Computed values

Crystal	Symmetry	Case	Functional	Result
orthorhombic AlFe4Y2Si3	Amm2, orthorhombic	-	r²SCAN	net magnetization 0.97 μ_B/atom
ScAl3N4	Pm-3m	-	HSE	theoretical band-gap energy 3.41 eV
BiTa2S7	P21/m	-	r²SCAN+rVV10	cell volume per atom 22.2 Å³/atom
orthorhombic TiScMnO5	Cmc2_1, orthorhombic	-	r²SCAN+U	cell volume per atom 12.0 Å³/atom
orthorhombic FeSi2P4	Pnnm, orthorhombic	-	r²SCAN+rVV10	net magnetization 0.00 μ_B/atom
monoclinic Fe6Co7Ni10Si7O40	Pm, monoclinic	-	r²SCAN	ΔH_f -1.82 eV per atom
orthorhombic SrO2H2	Aea2, orthorhombic	-	HSE	theoretical minimum vertical gap between the valence and conduction bands 5.61 eV
tetragonal Zn5Au3La	P4/nmm, tetragonal	treated as non-magnetic	r²SCAN	ΔH_f -0.41 eV per atom
NiAl2O4	P4122	-	r²SCAN	net magnetization 0.00 μ_B/atom
monoclinic TaHf2MnN5	Cm, monoclinic	-	r²SCAN	maximum magnetic moment on an individual atom 3.89 μB; μ_0M_s 0.00 T; min(E_non-FM) − E_FM -77.7 meV per magnetic atom
hexagonal Ga2Sc4FeCu5O13	P-6m2, hexagonal	-	r²SCAN+U	ΔH_f -2.32 eV per atom
MnCrTa2N2	P4mm	-	GGA-PBEsol	incompressibility 325 GPa